Computed values

compound  system  method  remark  result
CH3C(C)O on Si-terminated MnP-type RhSi(011) (cell axes b < a < c) pre-covered with 15.2 Si/nm²  1.58 nm² cell  rev-vdW-DF2  the surface itself rearranges  shortest bond from adsorbate C to surface Si 1.85 Å; shortest bond from adsorbate O to surface Si 1.70 Å; longest C-C bond length within the adsorbate 1.49 Å; C-H bond length within the adsorbate 1.10 Å; C-O bond length within the adsorbate 1.38 Å
CH2CHCH2(ads) on NiSi2(111) with Si termination and a precoverage of 7.8 Si/nm²  1.15 nm² cell  rev-vdW-DF2  the surface itself rearranges  shortest bond from adsorbate C to surface Si 1.92 Å; longest C-H bond length within the adsorbate 1.11 Å; longest C-C bond length within the adsorbate 1.54 Å
cyclo[CCCHCHCHCH] adsorbed on Ru/Si-terminated CsCl-type RuSi(110) precovered with 12.3 Si per nm²  0.97 nm² cell  rev-vdW-DF2  -  shortest bond from adsorbate C to surface Si 1.88 Å; longest C-C bond length within the adsorbate 1.41 Å